Simulation summary

crystal & system & functional & remark & shortest Mo(adsorbate)-Co(surface) bond length [Å] & shortest Mo(adsorbate)-Si(surface) bond length [Å] & shortest Cl(adsorbate)-Si(surface) bond length [Å] & shortest Cl(adsorbate)-Co(surface) bond length [Å] & largest change in molybdenum-chlorine bond length on adsorption [Å] \\
\hline
MoCl5 adsorbed on bare CoSi2(111), ending in a Si-Co-Si trilayer & coverage 0.91 per nm², intact & r2SCAN+rVV10 & at best metastable, as a reacted form is lower in r2SCAN+rVV10 & 2.83 & 2.62 & 2.23 & 2.43 & 0.300 \\